Crystal	Space group	System	Method	Remark	Conduction band minimum below the vacuum level [eV]
In2HfO5	-	(001) film, about 11 Å thick (on the ordered crystal's own axes), with Ga for the outermost In	DFT (PBEsol)	-	4.7
Cu2GeS3	Cmc21	(110) surface, 11.1 Å film	DFT (r2SCAN)	-	4.2
Rb3AuI2	I4/mmm	(100) surface, 5.1 Å film	DFT (r2SCAN)	-	1.5
monoclinic Sn2Te5(010) surface	C2/m	10.7 Å slab	WC	-	4.1
orthorhombic BiF3(100) surface	Pnma	16.3 Å slab	DFT (PBEsol)	-	3.1
trigonal LiBaAlF6(11-20) surface	P312	5.1 Å slab	vdW-DF-C09	-	1.4
orthorhombic NbO2I	Pnma	two-dimensional structure, 1-layer slab	HSE06+D3(BJ)	-	4.5
SrMgSe2	R-3m	(10-10) surface, 9.5 Å film	r2SCAN+SOC	doubtful: the cells may differ in a second way, such as a distortion that only some of them made, so their differences needn't come from the stated change	3.2
PuOCl	P4/nmm	(100) surface, 7.9 Å film	hybrid DFT (HSE06)	doubtful	1.9
orthorhombic ordered Ga0.5Al0.5N(010) surface	Pna2_1	15.7 Å slab	DFT (r2SCAN)	-	3.0
Pb2CdSn2S5	R-3m	(11-20) surface, 8.1 Å film	DFT (PBEsol)	-	3.5
K2SrCd2O4	C2/m	(010) surface, 5.6 Å film	r2SCAN+D3(BJ)-ATM	-	2.1
Mg2Cd2S3Te	P3m1	(11-20) surface, 6.3 Å film	DFT (PBEsol)	-	3.6
trigonal ordered GaTe0.5Se0.5	P3m1	two-dimensional structure, number of layers: 3	r2SCAN+D3(BJ)	doubtful	3.7
tetragonal BaCa3Pd(100) surface	I4mm	5.7 Å slab	DFT (PBEsol)	-	2.5
Sc2S3	P-3m1	sheet, 1 layer	DFT (LDA)	-	5.3
monoclinic MgPbBr4	P2/m	two-dimensional structure, number of layers: 2	r2SCAN+D3(BJ)	-	3.5
La2NSeF	C2/m	(110) surface, 3.8 Å film	DFT (LDA)	doubtful: the cells may differ in a second way, such as a distortion that only some of them made, so their differences needn't come from the stated change	2.2
orthorhombic CsNa2H2F(010) surface	Immm	9.2 Å slab	r2SCAN+rVV10	-	0.4
orthorhombic PbO2(100) surface	Pnma	4.1 Å slab	DFT (r2SCAN)	-	6.8
orthorhombic In3Al2N2P3(100) surface	Imm2	5.6 Å slab	HSE12s	-	4.3
tetragonal ordered Ba0.25Ca0.75Se(110) surface	P4/mmm	15.3 Å slab	DFT (PBEsol)	-	2.5
orthorhombic LaVO3(100) surface	-	11.0 Å slab	DFT (r2SCAN)	not the ground state	3.2
tetragonal MgBeSn2As4(100) surface	I-4	8.7 Å slab	hybrid DFT (HSE06)	-	3.7